Sc at the Σ9 (114)[1-10] symmetric tilt grain boundary in bcc Mo, 1.19 solute atoms per nm²; r2SCAN (remark: this method missed its lab check); most negative segregation energy among the sites, from the most stable site in bulk Mo (negative = attractive) -1.38 eV
Re diffusion along the coincidence interface of Mo(001) with TiN(001), matched at 8:9 surface cells, rotated by 45°, TiN strained by -0.7% and -0.7%; r2SCAN (remark: this method missed its lab check; an idealized interface); segregation energy relative to the most stable site in bulk Mo (negative = favourable) -0.74 eV